Calculated properties

formula & symmetry & theory & mean density of states in a window of roughly ±0.2 eV centred on E$_F$ [states/eV per atom] & ⟨v$_F$⟩ [10⁵ m/s] \\
\hline
ScAu2In & Fm-3m & DFT-LDA & 0.432 & 7.312 \\